Simulation summary

In2 N1 Sb1 (No. 160) by DFT-PBE -> near-Fermi-level density of states (DOS, window half-width ≈ 0.2 eV) 0.346 states/eV per atom, unscreened plasma energy averaged over polarisation directions 3.652 eV, in-plane Drude plasma frequency 4.077 eV, bulk resistivity × MFP, directional mean 23.33 10⁻¹⁶ Ω m², basal-plane ρλ 19.66 10⁻¹⁶ Ω m²
Ge2Si5C (Pm) by DFT-PBE -> near-Fermi-level density of states (DOS, window half-width ≈ 0.2 eV) 0.117 states/eV per atom
Ag1 Co1 Cu2 (No. 25), under uniaxial strain of +1.6% in the [001] direction by DFT-PBEsol -> near-Fermi-level density of states (DOS, window half-width ≈ 0.2 eV) 0.874 states/eV per atom, Fermi-surface average of v<sub>F</sub> 2.968 10⁵ m/s, spin polarisation near the Fermi level -62.29 %, maximum atom-resolved spin moment 1.625 μ_B, E(ε) − E(0) 0.977 meV/atom
Hf1 Si6 W2 (No. 12), at the lattice parameters of W<sub>2</sub>MoSi<sub>6</sub> by DFT (LDA) -> near-Fermi-level density of states (DOS, window half-width ≈ 0.2 eV) 0.213 states/eV per atom